Calculated properties

DFT-r2SCAN run on 4H-carborundum, B at the C position paired with a vacancy on the Si sublattice, 4H polytype, charge -3, on the Si site with 4 C at 1.88 to 1.89 Å and the C site with 4 Si at 1.88 to 1.90 Å (remark: such values missed their lab check) finished: carbon 1s initial-state chemical shift in binding energy, referenced to the perfect lattice and averaged over the 2 atoms in the lower-valued of 2 distinct sets lying 2.5 Å from the centre of the defect = -2.52 eV, initial-state C 1s core-level binding energy shift relative to the pristine crystal for an atom 2.5 Å from the defect center (higher value of 2 inequivalent site types at that distance) = -2.42 eV